1. β-phase ZrF4(-111), reaction Zr* + 4 F* + 4 HCOOH(g) → Zr vacancy + Zr(HCOO)4(g) + 4 HF(g) at a top Zr atom (originally bonded to 6 F), 1.80 nm² supercell: ωB97M-V//r2SCAN+rVV10 (remark: r2SCAN+rVV10 missed its lab check on which materials etch) overall reaction energy per removed atom 3.43 eV
2. bulk solid HfF4 (space group C2/c), etch reaction HfF4(s) + 2 Hdmae(g) → HfF2(dmae)2(g) + 2 HF(g) (dmae = 2-dimethylaminoethoxide): RPBE//r2SCAN+rVV10 (remark: only r2SCAN+rVV10 has a lab check's verdict) overall reaction energy per removed atom 1.17 eV